Q: What does r2SCAN meta-GGA give for ZnNi4Ge3 (R3)?
A: The mean atomic volume is 12 Å³ per atom.

Task: estimate the r2SCAN meta-GGA result for La9C48O8 (P-3m1).
Answer: G-modulus 79 GPa and Young's modulus E 194 GPa

Q: What does r2SCAN meta-GGA give for CuNi4Hf (R3m)?
A: The G-modulus is 92 GPa and the Young's modulus E is 239 GPa.

Task: estimate the r2SCAN+rVV10 result for BiKTe2 (Fd-3m).
Answer: enthalpy of formation -0.7 eV per atom

Q: What does r2SCAN+rVV10 give for the (001) surface plane of Zr2As (I4/mmm)?
A: The surface energy per unit area is 2.0 J m⁻².

Q: What does r2SCAN meta-GGA give for YTiO2N (P212121)?
A: The compression modulus is 197 GPa.

Task: estimate the r2SCAN meta-GGA result for Tl2Zr2N (P-3m1).
Answer: mean atomic volume 19 Å³ per atom

Q: What does the study of adsorption in HSE06 (starting from r2SCAN+rVV10's structures) give for the (010) surface plane of silver molybdate (Ag2MoO4) (Pnma) (slab: large)?
A: The energy of adsorption of CO from the Heyd–Scuseria–Ernzerhof (HSE06) functional is -0.76 eV, the energy of adsorption of H2O from the Heyd–Scuseria–Ernzerhof (HSE06) functional is -0.52 eV and the HSE06 adsorption energy difference (CO minus H2O) is -0.24 eV.

Q: What does r2SCAN meta-GGA give for PdSiTe2 (I-42d)?
A: The mean atomic volume is 27 Å³ per atom.

Q: What does r2SCAN meta-GGA give for chalcopyrite AgGaSe2 (I-42d)?
A: The net magnetization is 0.0 μB/atom.

Task: estimate the r2SCAN meta-GGA result for Al2Zn3Ba (Pnma).
Answer: enthalpy of formation -0.2 eV per atom

Q: What does r2SCAN meta-GGA give for the (10-12) surface plane of Hf5Si3 (P6_3/mcm)?
A: The surface energy per unit area is 2.0 J m⁻².

Task: estimate the r2SCAN+rVV10 result for Ca6SrRb2 (P-3m1) (remark: the magnetic order is undecided).
Answer: net magnetization 0.0 μB/atom

Q: What does r2SCAN+rVV10 give for Sc2CsSe4 (R-3m)?
A: The enthalpy of formation is -1.7 eV per atom.

Task: estimate the r2SCAN meta-GGA result for Sc2Be12Mg3N12 (P-31m).
Answer: net magnetization 0.0 μB/atom

Q: What does r2SCAN meta-GGA give for Zr8CuN8S5 (P2/m)?
A: The G-modulus is 62 GPa and the Young's modulus E is 163 GPa.

Task: estimate the r2SCAN meta-GGA result for NaLa3GeSe3 (I4132).
Answer: enthalpy of formation -1.9 eV per atom

Q: What does r2SCAN meta-GGA give for Re5W2CN2 (P-6m2)?
A: The enthalpy of formation is -0.1 eV per atom.

Task: estimate the r2SCAN+D4 result for TiVO4F·H2O (P1).
Answer: compression modulus 48 GPa

Q: What does HSE06 hybrid DFT give for WMgNa4N4 (I222)?
A: The net magnetization is 0.0 μB/atom.

Task: estimate the r2SCAN+rVV10 result for ZnMgLi2P2 (I-42d).
Answer: mean atomic volume 17 Å³ per atom

Experimentally, CaMgSi2O6 (C2/c) has a shear modulus of 63.7 GPa (diopside) and a Young's modulus of 160.3 GPa (diopside, isotropic mean value for mineral).
Task: estimate the r2SCAN meta-GGA result for diopside (CaMgSi2O6) (C2/c).
Answer: G-modulus 74 GPa and Young's modulus E 182 GPa

Task: estimate the r2SCAN+rVV10 result for Sn4RhHg3Ag8Te8Se8 (C2).
Answer: G-modulus 12 GPa and Young's modulus E 32 GPa

Q: What does r2SCAN meta-GGA give for OsBaF6 (R-3)?
A: The density is 6.39 g/cm3, the ΔE vs. competing phases is -9 meV per atom and the cohesive energy of the solid is 4.76 eV per atom.